r2SCAN molecular dynamics predicts that the recoil ejection of Si from the surface of bare CoSi2(111), ending in a Si-Co-Si trilayer (kick along the outward normal to the Si atom, which has 3 Si-Si and 3 Si-Co bonds to the surface and is outermost, 1.10 nm² cell at 0 K, one trajectory after a recoil of 6.962 eV) has a kinetic energy of the silicon atom's motion normal to the surface at 89.27 fs into the trajectory of 0.55 eV and a kinetic energy of the silicon atom's motion normal to the surface at 121.07 fs into the trajectory of 0.31 eV.